{"formula": "O_i at the asymmetric 77° GB (9 -5 -4 -3)/(-3 8 -5 -7), hcp Ru", "case": "116 sites prescreened with a machine-learned potential, this one at rank 3 from the most stable, 1.09 solute atoms per square nanometre", "xc": "r2SCAN meta-GGA", "remark": "not checked against measurements", "E_seg relative to the most stable site in bulk Ru (negative if bound) [eV]": -2.25}